- amorphous InGaZnO4 (cooled at 3 K/ps), interstitial H (charge 0; as H on metal; nearest metals Zn at 1.8 Å, Zn at 1.9 Å, In at 2.5 Å, Ga at 2.8 Å and Zn at 3.4 Å): LAK on r2SCAN geometries (remark: not checked against measurements; a learned potential made the glass; the structure isn't a minimum in HSE06; this form is never the stable one in HSE06) rms width of the whole ESR spectrum from In, Ga and H hyperfine coupling 17.4 mT, standard deviation σ of the entire In, Ga and H hyperfine pattern in ESR after removing the nucleus with the largest contribution 9.5 mT, spin delocalization (participation ratio, fraction of the ~170-atom cell) 0.050